With SevenNet-l3i5 (machine-learned potential), we obtain for tetragonal NbW [I4_1/amd] a cell volume per atom of 17 Å^3/atom. Calculations on Ba2PtAuAs2 [P-6m2] with DFT (r2SCAN) yield a cell volume per atom of 27 Å^3/atom. Calculations on orthorhombic PtSb4 [Ccce] with PET-OMat-S (machine-learned potential) yield a cell volume per atom of 26 Å^3/atom. With DFT (PBEsol), we obtain for Ti2ZrSi2 [I4/mmm] a cell volume per atom of 16 Å^3/atom. Calculations on LiOsO3 [R-3c] (-0.75% biaxial strain in the (0001) plane) with DFT (PBE) yield a cell volume per atom of 10 Å^3/atom. Calculations on tetragonal CaHf2O6Pb [P4/mmm] with MACE-MPA-0 (machine-learned potential) yield a cell volume per atom of 14 Å^3/atom. Calculations on tetragonal Al7NiPt2Ru4 [P4mm] with DFT (r2SCAN) yield a cell volume per atom of 13 Å^3/atom. With PET-OMat-S (machine-learned potential), we obtain for ZnCuCo4S8 [F-43m] a cell volume per atom of 16 Å^3/atom. With DFT (PBEsol), we obtain for tetragonal ordered Sn0.75Si0.25 [P-4m2] (-0.8% uniaxial strain along [110]) a cell volume per atom of 31 Å^3/atom. Calculations on cubic ordered Zn2Sn0.5Si0.5O4 [F-43m] with rigid-ion Morse (force field) yield a cell volume per atom of 10 Å^3/atom. Calculations on tetragonal Pb4Se5Sn [I4/mmm] with DFT (PBE) yield a cell volume per atom of 30 Å^3/atom. Calculations on cubic LaNaO6Sn2 [Fm-3m] (at 12 GPa) with DFT (PBE) yield a cell volume per atom of 13 Å^3/atom. With PET-MAD-S 1.6 (machine-learned potential), we obtain for monoclinic ordered GaP0.25As0.5Sb0.25 [Pm] a cell volume per atom of 24 Å^3/atom. With DFT (PBEsol), we obtain for B2 PdAl [Pm-3m] a cell volume per atom of 14 Å^3/atom. With SevenNet-0 (machine-learned potential), we obtain for monoclinic Ge2Sb2Te5 [Cm] (-2.4% uniaxial strain along [010]) a cell volume per atom of 32 Å^3/atom. Calculations on Ag2PbSnS4 [C2/m] with PET-OMat-S (machine-learned potential) yield a cell volume per atom of 22 Å^3/atom.